rock-salt magnesium monoxide, pair made of a Na dopant on a Mg site and a Na dopant on a Mg site, charge -1, spin 1/2, about C2v symmetry, nucleus: Mg with 6 O at 2.07 to 2.19 Å, 2.19 Å from the atom with the most spin, mean of 2 alike / PBEsol on HSE06 geometries (remark: HSE06, which gave the structure, may spread the hole too far; the isotropic part lacks core polarization) / A_iso(²⁵Mg) 1.52 MHz / anisotropic ²⁵Mg hyperfine coupling constant b (A∥ = a + 2b) -0.12 MHz